First-principles data

Hg₂Zn₂STe₃ (Pmmm), fixed Hg₂Sn₂STe₃ cell | optB88-vdW | density of states within about 0.2 eV of the Fermi energy: 0.428 states/eV per atom